SnSiO4 [P2], +1% uniaxial strain along [010] / mBJ / effective mass of electrons: 0.66 m0
ditantalum silicide [I4/mcm], under biaxial strain of +1.5% in the (001) plane / r²SCAN / calculated Eg: 0.00 eV; vs measured: unstrained Ta2Si (I4/mcm): band gap = 0 eV (metallic, no gap)
WTi3O8 [Cm] / PBEsol+U / calculated Eg: 0.00 eV
TiBaS2H2 [Pmm2] / GGA-PBE / cell volume per atom: 15.4 Å^3/atom
Ni2CoRuSi8 [P2/m], under biaxial strain of -1.2% in the (001) plane / PET-OMat-S (machine-learned potential) / cell volume per atom: 13.6 Å^3/atom
Ga2In2Se3Te [Cm], under biaxial strain of +3% in the (100) plane / LDA / cell volume per atom: 27.9 Å^3/atom
ordered AlP0.5Sb0.5 [P4/mmm] / PET-OMAD-S (machine-learned potential) / cell volume per atom: 19.6 Å^3/atom
cubic Laves phase Rh2Ca / GGA-PBE / cell volume per atom: 18.0 Å^3/atom
MnCdTe2 [R3m] / GGA-PBE (remark: not the ground state) / cell volume per atom: 34.1 Å^3/atom
HfZrSn2O8 [C2/m] / GGA-PBE / cell volume per atom: 12.8 Å^3/atom
cubic perovskite HgCsF3 [Pm-3m] / PBE+D3(BJ) / calculated Eg: 1.07 eV
PTeAsSe2, freestanding sheet / GGA-PBE / cell parameter a: 3.783 Å / b lattice parameter: 9.905 Å / nearest-neighbor distance averaged over all atoms: 2.509 Å / vertical distance between the top and bottom atoms: 5.561 Å
In6WO12 [R-3], +3% biaxial strain in the (0001) plane / GGA-PBEsol / effective mass of electrons: 0.24 m0
Pd4Al3Si [R3] / SCAN / density of states within about 0.2 eV of the Fermi energy: 0.196 states/eV per atom
SbTaC2 [R3m] / r²SCAN+rVV10 / effective mass of electrons: 0.48 m0
Pt3NbS6Se2 [P2/m], under 8 GPa / PBE+D3(BJ) / longest Pt–neighbour distance in the first coordination sphere: 2.571 Å / dilatation ΔV/V: -11.17 %